Hf$_{3}$S$_{4}$Se$_{4}$Ti (space group P3m1) by PBE+D3(BJ) -> unit cell dimension a 3.615 Å, c-axis length 23.48 Å, crystallographic density D$_{x}$ 6.422 g/cm3, mean nearest-neighbour distance 2.553 Å
InAuPdSb (space group F-43m) by RPBE (remark: doubtful: it includes the strain energy of another functional's geometry) -> ΔE$_{f}$ 0.08 eV atom⁻¹
Ge$_{9}$Si (space group R3m), under uniaxial strain of -1% in the [11$\bar{2}$0] direction by DFT-LDA -> unit cell dimension a 3.955 Å, c-axis length 48.47 Å, crystallographic density D$_{x}$ 5.205 g/cm3, mean nearest-neighbour distance 2.408 Å, shortest Si nearest-neighbour distance 2.381 Å, maximum first-shell bond length around silicon 2.408 Å
Mo2TeS3 (space group Cm), +1% uniaxial strain along [001] by PBE+D3(BJ) -> directional harmonic mean hole mass ⟨1/m$_{h}$*⟩⁻¹ 0.910 m₀, ΔE vs. the undeformed cell 0.976 meV atom⁻¹, uniaxial stress (+ tensile, − compressive) 1.785 GPa
Ag$_{4}$Au (space group R$\bar{3}$m) by PET-OMAD-S (machine-learned potential) -> K$_{0}$ 123 GPa
trigonal tellurium (space group P3$_{1}$21) by PBE+D3 -> K$_{0}$ 36 GPa [experiment: bulk modulus 22 GPa (trigonal)]
Al$_{3}$La$_{2}$O$_{9}$Y (space group Cmmm), biaxially strained by +1% in the (001) plane by GGA-PBE -> electron effective mass 0.54 m₀
Ba$_{3}$O$_{9}$Ti$_{2}$Zr (space group P4mm) by r²SCAN+rVV10 -> calculated bandgap energy 2.21 eV
Hf$_{3}$O$_{8}$Zr (space group I$\bar{4}$2m), under uniaxial strain of -2% in the [001] direction by PET-MAD-S 1.6 (machine-learned potential) -> ΔE vs. the undeformed cell 4.388 meV atom⁻¹, uniaxial stress (+ tensile, − compressive) -6.522 GPa
ClIn$_{3}$O$_{4}$ (space group P4/mmm) by SCAN (remark: doubtful) -> density of states N(E) averaged over approximately E$_{F}$ ± 0.2 eV 0.014 states/eV per atom
RbLiNb2O6 (space group R32), on the lattice of KLiNb2O6 by GGA-PBEsol -> calculated minimum direct energy gap 1.676 eV
AlB$_{2}$N$_{3}$ (space group P6$_{3}$mc), biaxially strained by +0.5% in the (0001) plane by DFT-LDA -> ΔE vs. the undeformed cell 0.722 meV atom⁻¹, average in-plane stress (σ$_{xx}$ + σ$_{yy}$)/2 (tensile > 0) 3.523 GPa
O$_{9}$Pb$_{3}$TiZr$_{2}$ (space group Pm), biaxially strained by +1.6% in the (010) plane by MACE-MPA-0 (machine-learned potential) -> mean atomic volume 15.0 Å³ per atom
Co$_{2}$Si$_{2}$Zr (space group I4/mmm), under uniaxial strain of +3% in the [001] direction by GGA-PBE -> density of states N(E) averaged over approximately E$_{F}$ ± 0.2 eV 0.499 states/eV per atom, ΔE vs. the undeformed cell 9.483 meV atom⁻¹, uniaxial stress (+ tensile, − compressive) 7.590 GPa
CdHgSeTe (space group R3m) by r²SCAN -> ΔE$_{f}$ -0.43 eV atom⁻¹
O$_{2}$SSeSr$_{2}$ (space group Cc) by HSE06@PBE (remark: doubtful: the cells may differ in a second way, such as a distortion that only some of them made, so their differences needn't come from the stated change) -> calculated bandgap energy 2.33 eV